Computed values

LaNi$_5$In$_7$ (Imm2, orthorhombic); r2SCAN; reflectance at 450 nm 51 %; reflectance at 550 nm 50 %; reflectance at 633 nm 51 %; reflectance at 650 nm 52 %
Pt$_{12}$AgGa$_3$ (P4/mmm, tetragonal); r2SCAN; reflectance at 450 nm 60 %; reflectance at 550 nm 64 %; reflectance at 633 nm 63 %; reflectance at 650 nm 63 %
Pd$_2$As (Amm2, orthorhombic); r2SCAN; reflectance at 450 nm 45 %; reflectance at 550 nm 51 %; reflectance at 633 nm 59 %; reflectance at 650 nm 61 %
RhPdZn6 (P4/mmm); r2SCAN; reflectance at 450 nm 42 %; reflectance at 550 nm 43 %; reflectance at 633 nm 70 %; reflectance at 650 nm 74 %
ScNi4Bi (F-43m); r2SCAN; reflectance at 450 nm 62 %; reflectance at 550 nm 63 %; reflectance at 633 nm 65 %; reflectance at 650 nm 64 %
Ca$_3$IrIn$_3$Sn$_2$ (P-62m, hexagonal); r2SCAN; reflectance at 450 nm 45 %; reflectance at 550 nm 56 %; reflectance at 633 nm 55 %; reflectance at 650 nm 54 %
HoTl (Pm-3m, cubic); r2SCAN; reflectance at 450 nm 65 %; reflectance at 550 nm 64 %; reflectance at 633 nm 62 %; reflectance at 650 nm 62 %
Sc$_4$RuZnGa$_2$ (R-3m, rhombohedral); r2SCAN; reflectance at 450 nm 46 %; reflectance at 550 nm 49 %; reflectance at 633 nm 46 %; reflectance at 650 nm 47 %
AgBiO$_3$ (C2/m, monoclinic); r2SCAN; reflectance at 450 nm 18 %; reflectance at 550 nm 22 %; reflectance at 633 nm 22 %; reflectance at 650 nm 22 %
BaZnAl$_2$ (R3m, rhombohedral); r2SCAN; reflectance at 450 nm 48 %; reflectance at 550 nm 59 %; reflectance at 633 nm 54 %; reflectance at 650 nm 52 %
PdCr$_2$S$_4$ (Fd-3m, cubic); r2SCAN; reflectance at 450 nm 36 %; reflectance at 550 nm 33 %; reflectance at 633 nm 29 %; reflectance at 650 nm 28 %
LaMgCu$_2$ (Pmmn, orthorhombic); r2SCAN; reflectance at 450 nm 47 %; reflectance at 550 nm 58 %; reflectance at 633 nm 57 %; reflectance at 650 nm 58 %
Y$_2$Co$_3$P$_4$ (P-4m2, tetragonal); r2SCAN; reflectance at 450 nm 44 %; reflectance at 550 nm 43 %; reflectance at 633 nm 47 %; reflectance at 650 nm 47 %
Zr$_3$TaC$_4$ (Pm-3m, cubic); r2SCAN; reflectance at 450 nm 40 %; reflectance at 550 nm 39 %; reflectance at 633 nm 36 %; reflectance at 650 nm 35 %
Pd$_{12}$AgAl$_3$ (P4/mmm, tetragonal); r2SCAN; reflectance at 450 nm 58 %; reflectance at 550 nm 63 %; reflectance at 633 nm 64 %; reflectance at 650 nm 64 %
Sc$_2$ZrRh$_3$Si$_3$ (Amm2, orthorhombic); r2SCAN; reflectance at 450 nm 49 %; reflectance at 550 nm 47 %; reflectance at 633 nm 48 %; reflectance at 650 nm 48 %